Calculated properties

r2SCAN+rVV10 run on bare TiN(100) surface, reaction AlHMe2 → C2H6Al* + H* (by C-H scission, on the surface's metal atoms; AlHMe2 = hydridodimethylaluminium), 1.16 nm² cell (remark: this method missed its lab check on barriers) finished: E_TS − E_IS, with the adsorbed state as initial state (IS) = 1.84 eV, E_TS relative to the separated reactants = -0.74 eV
rev-vdW-DF2//r2SCAN+rVV10 run on hydroxylated β-Ga2O3(010), with 5.8 terminal OH and 5.8 bridging OH per nm², reaction O-H* + O-Sn(NMe2)3* → (O)2Sn(NMe2)2* + HNMe2 (later ligand exchange; following O-H* + Sn(NMe2)4 → O-Sn(NMe2)3* + HNMe2; the grafted Sn is bonded to one O and one OH of the surface), 1.37 nm² cell (remark: r2SCAN+rVV10 missed its lab check on barriers; a higher saddle may lie on the way) finished: E_a (relative to the path's starting point) = 0.22 eV, activation energy of the reverse reaction starting from the adsorbed products = 0.39 eV, overall kinetic barrier for reaction and desorption (largest cumulative climb between any state and a later one) = 1.42 eV
PBE0-D3(BJ) on r2SCAN+rVV10 geometries run on Sc2O3 glass, reaction Sc-O + H2O → Sc-OH + H-O of one molecule with one Sc-O bond, at the bond with the lowest transition state found (remark: barely checked against measurements; a learned potential made the glass; probably about 0.2 eV too low, to judge by coupled cluster on molecules; the search is unsure in glasses with a metal; the molecule may have easier ways to react; the attacked bond doesn't fully break) finished: ΔE‡ relative to the molecule's lowest minimum beside the bond = 0.65 eV
HSE06-D3(BJ)//r2SCAN+rVV10 with a CCSD(T) cluster correction run on Si(111), with one H on each top Si atom, etch step (*Si)3Si(OH) + H2O(g) → (*Si)2Si(OH)2 + *SiH (H2O breaking the Si-Si back bond), 1.15 nm² cell (remark: r2SCAN+rVV10 missed its lab check on barriers) finished: E(TS) − E(adsorbed reactants) = 2.18 eV, TS energy relative to isolated reactants = 1.79 eV, reverse activation energy = 1.91 eV
r2SCAN+rVV10 run on otherwise hydrogen-covered AlN(0001) surface, reaction H2(g) + C2H5* → H* + C2H6(g) (exchange with a surface group; the molecule's H atom bonds to the surface group's C atom, and the rest of the molecule stays on the surface) at a surface Al atom, H on three top atoms in four, a neighbouring Al bears H, 1.00 nm² cell (remark: not checked against measurements; the saddle covers only part of the step) finished: surface reaction barrier from the adsorbed reactant, E_act = 1.06 eV, E_TS relative to separated reactants = 0.68 eV, E_a,rev (from an intermediate) = 1.20 eV
RPBE//r2SCAN+rVV10 run on Si0.5Ge0.5(100)-(2×1), with one H on each dimer atom, etch step (*Ge)2(*SiH)GeH + HF(g) → (*Ge)2(*SiH)GeF + H2(g) (HF replacing H), 1.22 nm² cell (remark: r2SCAN+rVV10 missed its lab check on barriers; a lower path may exist; one random arrangement of the alloy) finished: forward activation barrier starting from the adsorbed reactant = 1.41 eV, transition state energy with respect to the separated reactants = 1.45 eV, E_a,rev (from the adsorbed products) = 1.72 eV, overall barrier height with desorption, max(E_j − E_i) for state j after state i = 1.45 eV
ωB97M-V//r2SCAN+rVV10 run on amorphous TiO2 with 4.1 OH per nm², reaction OH* + EtOH → OEt* + H2O (EtOH = ethanol), 1.46 nm² cell (remark: r2SCAN+rVV10 missed its lab check on barriers; a lower path may exist; one patch of a glass that a learned potential made; the saddle may be that of another motion) finished: E_TS − E_IS, with the adsorbed state as initial state (IS) = 0.70 eV, E_TS relative to the separated reactants = -0.50 eV
r2SCAN+rVV10 run on clean Si(001)-(2×1) capped with a single atomic layer of Sb, reaction Sn (adatom) + Sb (top layer) → Sn (top layer) + Sb (adatom) (an adatom's exchange into the top layer), 2.36 nm² cell (remark: not checked against measurements; a spin crossing wasn't calculated; the path was followed in a higher electronic state) finished: ΔE‡ = 1.08 eV, reverse activation energy = 0.49 eV